Simulation summary

Within HSE06, BaSbAsO6 in P312 (at 4 GPa) is found to have a calculated band gap of 5.3 eV. Within PBEsol, Mg3Be3Se4Te2 in P3m1 is found to have a bulk modulus of 53 GPa. Within PBEsol+SOC, tetragonal Ti3Mn2Fe intermetallic in P4/mmm (+3% isotropic strain within the (001) plane) is found to have a density of states within about 0.2 eV of the Fermi level of 0.820 states/eV per atom, a largest spin moment on one atom of 0.853 μB and a largest orbital moment on one atom, in size of 0.012 μB. Within MS-B86bl, Cd2HgMgSe4 in Pmm2 is found to have a calculated band gap of 0.7 eV.